First-principles data

Cd3 Hf4 O12 Sn1 (space group Im-3) was studied in PBEsol, where its reciprocal of the direction-averaged inverse hole effective mass equals 1.868 m₀.

Pb3 S2 Se2 Zn1 (space group Cm) was studied in r2SCAN, where its reciprocal of the direction-averaged inverse hole effective mass equals 0.643 m₀.

Within r2SCAN, O13 Pb4 Sb2 Zr2 (space group Imm2) (at p = 6 GPa) is found to have a reciprocal of the direction-averaged inverse hole effective mass of 0.906 m₀.

Within WC, Ba1 Sc2 Si2 (space group P4mm) is found to have a reciprocal of the direction-averaged inverse hole effective mass of 1.641 m₀.

Li2SrNb2O7 (space group I4/mmm) was studied in PBE, where its reciprocal of the direction-averaged inverse hole effective mass equals 1.721 m₀.

Within RPBE, Al1 Cu2 O4 Sc1 (space group P-3m1) (remark: doubtful) is found to have a reciprocal of the direction-averaged inverse hole effective mass of 1.542 m₀.

SrCaTi2O6 (space group Cmcm) was studied in PW91 (remark: doubtful), where its reciprocal of the direction-averaged inverse hole effective mass equals 1.660 m₀.

Within PBE, TlMnF3 (space group Pm-3m) (+2.25% uniaxial strain along [001]) is found to have a reciprocal of the direction-averaged inverse hole effective mass of 3.191 m₀, a largest single-site spin moment (m_max) of 4.410 μB, an E_strain of 1.417 meV atom⁻¹ and an axial stress under uniaxial loading (tensile positive) of 1.409 GPa. As measured, unstrained TlMnF3 (cubic perovskite, Pm-3m) has an ordered moment of 4.9 μB (for Mn, 4.2 K, neutron diffraction).